DFT results

When the Fm-3m Pt(111)/F-43m TiPtGe(110) interface, lattice match 2 is calculated with r2SCAN+rVV10, the shortest interatomic distance across the interface is 2.42 angstrom and the dipole-induced potential shift at the interface is 1.56 eV.
We ran r2SCAN+rVV10 on Fm-3m KCl(100) on Pm-3m BaZrO3(100) and found that its ideal work of separation is 1.20 J/m^2, its shortest interatomic distance across the interface is 2.68 angstrom and its dipole-induced potential shift at the interface is 0.00753 eV.
We ran r2SCAN+rVV10 on the Pm-3m YZn(110)/I-42d CuBSe$_2$(101) interface, lattice match 2 (remark: this method failed a lab check: work of separation) and found that its ideal work of separation is 1.99 J/m^2.
We ran r2SCAN+rVV10 on Fm-3m Co(100) on R-3m SrZrN2(10-14) and found that its shortest interatomic distance across the interface is 1.98 angstrom and its dipole-induced potential shift at the interface is 2.24 eV.
When the P4/mbm YB$_4$(001)/I4/mmm Sr$_4$As$_2$O(001) interface is calculated with r2SCAN+rVV10 (remark: this method failed a lab check: work of separation), the ideal work of separation is 2.90 J/m^2.
When Fm-3m ScS(100) on P63mc CdS(10-10) is calculated with r2SCAN+rVV10 (remark: this method failed a lab check: work of separation), the ideal work of separation is 0.710 J/m^2.
When Fm-3m TiN(100) on I4/mmm Rb2HgO2(001) is calculated with r2SCAN+rVV10 with HSE06 band edges (remark: this method failed a lab check: a barrier's change between two metals on one substrate), the Schottky barrier height for electrons is 2.71 eV and the Schottky barrier height for holes is 0.682 eV.
When the P6$_3$mc GaN(11-20)/P2/c YTaO$_4$(001) interface is calculated with r2SCAN+rVV10, the ideal work of separation is 2.53 J/m^2, the shortest interatomic distance across the interface is 1.87 angstrom and the dipole-induced potential shift at the interface is -0.560 eV.
When orthorhombic ScCa$_2$O$_3$ [Immm] is calculated with r2SCAN, the average volume per atom is 12.6 A^3/atom.
We ran r2SCAN+rVV10 with HSE06 band edges on the Pca2$_1$ Bi$_2$MoO$_6$(110)/P6$_3$/mmc MoSe$_2$(0001) heterojunction, lattice match 2 and found that its barrier height for holes going from Bi$_2$MoO$_6$ to MoSe$_2$ is -1.53 eV and its barrier height for electrons going from MoSe$_2$ to Bi$_2$MoO$_6$ is 0.119 eV.
When Fm-3m Pt(110) on Fm-3m Na2S(110), fit 3 is calculated with r2SCAN+rVV10 with HSE06 band edges (remark: this method failed a lab check: a barrier's change between two metals on one substrate), the Schottky barrier height for electrons is 0.885 eV and the Schottky barrier height for holes is 2.70 eV.
We ran r2SCAN+rVV10 with HSE06 band edges on the Fm-3m Ag(100)/P4/nmm PrOBr(001) interface (remark: this method failed a lab check: a barrier's change between two metals on one substrate; 4f levels left out) and found that its Schottky barrier height for electrons is 1.57 eV and its Schottky barrier height for holes is 3.81 eV.